DFT results

Mg₂Ta₂O₇ (space group P1̄)
functional: MACE-MPA-0 (machine-learned potential)
remark: without LO-TO splitting
highest Γ-point phonon frequency: 838 cm^-1

AgCd₂GaSe₄ (space group Cm), neutral Se monovacancy (VSe) (next to 1 Ag and 3 Cd), 32-atom cell
functional: r²SCAN0
calculated widest DOS gap near the Fermi level EF: 1.820 eV
calculated energy separation between the highest filled and lowest empty states: 1.820 eV
experiment: undoped AgCd2GaSe4 (phase not stated): band gap = 1.74 eV (77 K, approximate value)

LiMnF₄ (space group P2₁/c), (001) surface plane, 13.1 Å film
functional: r²SCAN+rVV10
magnetization M: 0.7 μ_B/atom

Al2SSe2 (space group I41md), Cl substituting for S, 1 in 6
functional: HSE06 hybrid DFT
calculated energy separation between the highest filled and lowest empty states: 0.000 eV